First-principles data

## orthorhombic CdBaOTe [Cmc2₁]
r2SCAN meta-GGA results
volume: 29.1 Å³ per atom

## cubic ordered TaW₀.₅Mo₀.₅ [Fm-3m]
DFT (PBEsol) results
volume: 16.4 Å³ per atom

## monoclinic AlGa₄SbP₄ [Cm]
HSE06 hybrid DFT results
volume: 21.9 Å³ per atom

## Ho2RhCu2 [P4/mbm]
r2SCAN meta-GGA results
volume: 18.5 Å³ per atom